Q: What does HSE06 give for an O vacancy with added H and OH near the interface of SiO2 on Si(001) (model 2) (0.8 Å into the Si from interface 1) (remark: one site in one model; one charge is only metastable; a lower structure may be missing; its rebonding leaves an atom further out short of a bond; this method missed its lab check)?
A: The transition level above valence band of Si (0/-1) is 3.22 eV, the transition level above valence band of Si (0/-2) is 2.28 eV and the transition level above valence band of Si (-1/-2) is 1.34 eV.

Q: What does TASK give for V_O defect in the interface region of HfSiO₄ on Si(001) (2.7 Å into the amorphous HfSiO4 from interface 1, the upper (001) face of Si against HfSiO4, at a site bonded to 2 Hf + 1 Si) (remark: one site in one model; includes a wider rearrangement of the stack; not converged with the cell's size; a lower structure may be missing; the same calculation in HSE06 missed its lab check)?
A: The transition level above valence band of Si (+2/0) is 0.60 eV.